| Crystal | Symmetry | System | Theory | Remark | Average DOS within approximately ±0.4 eV of the Fermi level [states/eV per atom] |
|---|---|---|---|---|---|
| GeSi3C3Sn | P3m1 | neutral Si-on-Sn antisite, 32-atom cell | DFT (PBEsol) | doubtful | 0.171 |
| L12 AgPt3 | - | gold atom occupying a silver lattice site (AuAg), sublattice concentration 1/8 | DFT (PBE) | - | 0.917 |
| H2MgNi | No. 123 | zinc atom occupying a nickel lattice site (ZnNi), +1% biaxial strain in the (001) plane (indexed on the ordered cell), 12.5% Zn doping | DFT (PBEsol) | - | 0.184 |
| HfNZr | No. 65 | oxygen atom occupying a nitrogen lattice site (ON) (next to 4 Hf and 2 Zr), sublattice concentration 1/8 | r2SCAN meta-GGA | - | 0.414 |
| α-zirconium | No. 194 | (10-10) facet, 13.8 Å slab | DFT (PBE) | - | 1.310 |
| MoNTi | No. 15 | - | DFT (PBEsol) | - | 0.577 |
| N2WZr | No. 174 | - | DFT-LDA | - | 0.166 |
| AlAs2Sc | No. 166 | zinc atom occupying an aluminum lattice site (ZnAl), sublattice concentration 1/7 | vdW-DF | - | 0.191 |